Computed values

reaction cyclo[CH2CH2CH2CH2CHCH]* → cyclo[CH2CH2CH2CHCHCH]* + H* on Al-terminated γ-TiAl(110) / harmonic transition-state theory on optB88-vdW//rev-vdW-DF2 (remark: the same calculation in rev-vdW-DF2 missed its lab check on barriers) / log10 k_f(200 °C) in s⁻¹ 1.1 / log10 k_f(300 °C) in s⁻¹ 3.1 / log10 k_f(400 °C) in s⁻¹ 4.5 / log10(k_rev/s⁻¹) at 300 °C, per site at unit coverages 2.0 / log10 γ at 300 °C, γ = reaction probability per gas-surface collision -7.6
gaseous GaMe3(AsH3)⁺, doublet, cation of: (arsine)trimethylgallium / ωB97X-D3(BJ) / smallest gallium–carbon internuclear separation (central atom to ligand) 1.943 Å / longest Ga–C distance from the central atom to a ligand 2.404 Å / internuclear separation R(Ga–As) 2.585 Å / smallest angle subtended at gallium by its arsenic and carbon neighbours 95 degrees / largest As–Ga–C bond angle 105 degrees / C-Ga-C bond angle (min.) 99 degrees
HfF4 bulk (C2/c), etch reaction HfF4(s) + CH4(g) → HfF3(CH3)(g) + HF(g) / ωB97M-V//r2SCAN+rVV10 (remark: only r2SCAN+rVV10 has a lab check's verdict) / overall reaction energy per removed atom 4.98 eV
ZrO2, tetragonal, S.G. P42/nmc, cation sites 6.25% Ba and 6.25% W, fully relaxed, single Zr28Ba2W2O64 SQS / DFT (PBEsol) (remark: not checked against measurements; the tetragonal cell is distorted, and is tetragonal only on average) / shortest axis of the pseudocubic unit cell 5.130 Å / intermediate pseudocubic lattice parameter 5.154 Å / longest edge of the pseudocubic cell 5.227 Å
a-HfO2 (6.7 OH/nm²), reaction O-H* + Hf(NMe2)4 → O-Hf(NMe2)3* + HNMe2 (Hf(NMe2)4 = tetrakis(dimethylamido)hafnium) at a full inhibitor layer of (diethylamino)trimethylsilane (bound by SiMe3(NEt2) + H* → SiC3H9* + C4H11N; 2.5 per nm²), less one molecule per cell,, cell footprint 1.19 nm² / ωB97M-V//r2SCAN+rVV10 (remark: not checked against measurements; includes a rearrangement of the surface; one patch of a glass that a learned potential made) / ΔE_r for non-interacting reactants going to non-interacting products -1.67 eV
wurtzite GaN co-doped with Be (25% of cation sites) and Si (25% of cation sites), fully relaxed, single Ga24Be12Si12N48 SQS / HSE06 hybrid DFT (remark: the same calculation in r2SCAN+rVV10 missed its lab check) / optical dielectric constant normal to the c-axis 4.72 / high-frequency dielectric constant parallel to the c axis 4.85
polar orthorhombic (Pca21) HfO2 with La on 6.25% of the cation sites and compensating vacancies on 1.56% of the O sites, coherently strained (001) film, +2% biaxial, disorder represented by one Hf30La2O63 quasirandom cell, single ferroelectric domain, 1-axis long, 3-axis parallel to the fluorite-referenced polarization / r2SCAN meta-GGA (remark: not checked against measurements) / effective piezoelectric coefficient d33,f of a clamped film along the film normal -7.03 pm/V
H⁻ + ZrHF2⁺ ion-pair channel of gas-phase ZrH2F2 under electron impact / ωB97M-V//ωB97X-D3(BJ) (remark: not checked against measurements) / E_th (thermochemical, 0 K) 10.08 eV
a-InGaZnO (In:Ga:Zn = 1:2:1), Ga atom (neighbours O at 1.87, 1.87, 1.90, 1.92 and 2.17 Å; nearest metal Zn at 3.08 Å; 4.19 Å from the defect) at an O vacancy (charge +1; the missing O was bonded to 3 Ga; nearest metals Ga at 1.7 Å, Ga at 2.7 Å, Ga at 3.2 Å, Zn at 3.3 Å and Zn at 3.4 Å) / HSE06 on r2SCAN geometries (remark: a learned potential made the glass; this form is never the stable one in HSE06) / s-like net spin within the atom's PAW radius 0.003 electrons / p spin population ρ_p inside the atom's PAW sphere 0.000 electrons / d-orbital spin population in the atom's PAW sphere 0.001 electrons
ruthenium aluminide (Pm-3m), N interstitial, at 1 bar N2, assuming no compound formation / RPBE on rescaled r2SCAN geometries (remark: not checked against measurements) / log10 of the nitrogen solubility (atoms per host atom) at 100 °C -18.2 / log10 of the nitrogen solubility (atoms per host atom) at 400 °C -12.0 / log10 of the nitrogen solubility (atoms per host atom) at 800 °C -9.1
Ti(HCl)(NH2)Cl2 on N/Ti-terminated TiN(100) / optB88-vdW//rev-vdW-DF2 (remark: the same calculation in rev-vdW-DF2 missed its lab check) / formation energy referenced to solid Ti and gas-phase HCl, NH3 and H2 -6.20 eV
O vacancy near the interface of monoclinic-phase HfO2(001) on an amorphous SiO2 layer, interface 1, depth 3.4 Å into a-SiO2, 2 silicon neighbors / TASK (remark: one site in one model; one charge is only metastable; the same calculation in HSE06 missed its lab check) / thermodynamic transition level ε(0/-1) referenced to the valence band maximum of monoclinic HfO2 5.88 eV / thermodynamic transition level ε(0/-2) referenced to the valence band maximum of monoclinic HfO2 5.86 eV / thermodynamic transition level ε(-1/-2) referenced to the valence band maximum of monoclinic HfO2 5.84 eV
the gas-phase dissociative ionization e⁻ + GaH3(OMe2) → GaH3⁺ (as loosely held pieces) + Me2O + 2 e⁻ / B2GP-PLYP-D3(BJ)//ωB97X-D3(BJ) (remark: not checked against measurements) / E_th (thermochemical, 0 K) 10.81 eV
c-silicon, complex formed by a substitutional Pt atom and a H interstitial, charge 0, spin 1/2, about Cs symmetry, nucleus: Pt with 1 H at 1.62 Å and 4 Si at 2.37 to 2.38 Å, part of the defect and with the most spin / r2SCAN on HSE06 geometries / local spin population from Voronoi analysis 0.188 electrons
gas-phase reaction MoO2Br2 + SiH3NHSiH3 → MoO2(N(SiH3)2)Br + HBr, second reactant: a molecular model of an imide bridge; surface modeled: silicon nitride / ωB97M-V//ωB97X-D3(BJ) (remark: not checked against measurements) / activation enthalpy ΔH‡ at 298 K for the singlet pathway from isolated reactants 67.2 kJ mol⁻¹
amorphous InGaZnO4 (cooled at 3 K/ps), O atom (bonded to 2 Ga and 2 Zn; to 2 Ga and 1 Zn without the defect; 2.63 Å from the defect) at interstitial H (charge -1; as H on metal; nearest metals Zn at 1.5 Å, Ga at 2.5 Å, Ga at 2.7 Å, In at 2.9 Å and Ga at 3.0 Å) / LAK on r2SCAN geometries (remark: such values missed their lab check; a learned potential made the glass; usually not the lowest form at this charge; includes a lasting rearrangement of the glass) / oxygen-17 quadrupolar coupling C_Q 2.48 MHz
amorphous Ta3N5, reaction Ta-N + H2O → Ta-OH + H-N of one molecule with one Ta-N bond, at one 1.91 Å bond picked as typical, with the attacked Ta bonded to 4 N, and the leaving N to 3 Ta at angles of 109° and 133° to the bond / PBE0-D3(BJ) on r2SCAN+rVV10 geometries (remark: a learned potential made the glass; the molecule splits at another bond first; the attacked bond doesn't fully break) / computed Γ-point band gap of the product supercell 2.98 eV
gas-phase reaction SbH2(OMe) → SbH3 + HCHO / transition-state theory on ωB97M-V//PBE0-D3(BJ) (remark: not checked against measurements) / log10 of the high-pressure-limit unimolecular rate constant k∞ in s⁻¹ at 200 °C -13.6 / log10 of the high-pressure-limit unimolecular rate constant k∞ in s⁻¹ at 300 °C -8.9 / log10 of the high-pressure-limit unimolecular rate constant k∞ in s⁻¹ at 400 °C -5.6
rhombohedral LAO (R-3c), La monovacancy, ground-state structure at each charge state q / HSEsol (remark: rough, as the host's stress is far from linear; not checked against measurements) / relaxation volume in charge state -3 with the Fermi level at the valence band maximum 0.1 Å³ / relaxation volume (charge state -3, electron reservoir at the CBM) 5.4 Å³ / dE_f/dε_∥ ((001) biaxial strain, tension positive, charge state -3, E_F = E_VBM) 53 meV/% / first derivative of the defect formation energy with respect to tensile strain, [100] uniaxial stress, q = -3, Fermi level pinned at the top of the valence band 10 meV/%
C-type scandia, Sb on the Sc site, lattice site of multiplicity 8 and Wyckoff letter a, bonded to 6 O, bond lengths averaging 2.12 Å / r2SCAN with HSE06 band edges (remark: a further charge may be stable) / highest thermodynamically stable charge state 2 e / lower limit of the stable charge states 0.00 e
B-doped wurtzite AlN with B on 16.7% of cation sites, confined to alternate (0001) planes, Al40B8N48 supercell, cell shape and volume relaxed to zero stress / DFT-LDA (remark: the same calculation in r2SCAN+rVV10 missed its lab check) / optical dielectric constant normal to the c-axis 4.64 / high-frequency dielectric constant parallel to the c axis 4.79
gas-phase reaction vtms → SiH(CH3)3 + C2H2, vtms: vinyltrimethylsilane, SiC5H12 / CCSD(T)//PBE0-D3(BJ) (remark: the same calculation in ωB97M-V missed its lab check on main-group barriers) / single-step activation enthalpy at 298 K 380.8 kJ mol⁻¹
Ru_i in a-SiCN:H ([H] = 21 at.%), total charge +1, E_F halfway between the band edges, sample mean over cells with the metal at each cell's lowest-energy site / HSE06 on r2SCAN geometries (remark: not checked against measurements; the glass is a bond-switching model; the guest binds to a flaw of the glass in some cells; the glass settled further in some cells) / solution energy relative to an isolated Ru atom -4.21 eV
CH2C(CH)OH on Rh(111) / RPBE//rev-vdW-DF2 (remark: the same calculation in rev-vdW-DF2 missed its lab check) / formation energy relative to CH4(g), H2O(g) and H2(g) 4.19 eV